Calculated properties

- B₅P₂Bi₂Sb [R3m]: HISS+SOC calculated smallest direct gap 1.037 eV
- Ir₇Ni₃ [C2/m], +1.5% biaxial strain in the (001) plane: GGA-PBEsol cell volume per atom 13.4 Å^3/atom
- RhPdNi₂Ge₂ [P4mm], -0.75% uniaxial strain along [100]: MACE-MPA-0 (machine-learned potential) cell volume per atom 13.6 Å^3/atom
- ScGaAl₂N₄ [P1]: evGW0@r²SCAN calculated band-gap energy 4.80 eV
- Ti₃HfCN₃ [P4/mmm], +4.5% uniaxial strain along [110]: r²SCAN cell volume per atom 10.5 Å^3/atom
- Fe₇Pt [Pmmm]: HSE06 (remark: without LO-TO splitting) highest-frequency Γ mode without LO–TO splitting 297 cm-1
- RbZnP [P6̄m2]: optB88-vdW (remark: without LO-TO splitting) highest-frequency Γ mode without LO–TO splitting 323 cm-1
- MoIrCo [P2₁/m]: AM05 (remark: doubtful: it includes the strain energy of another functional's geometry) ΔE_f -0.19 eV atom⁻¹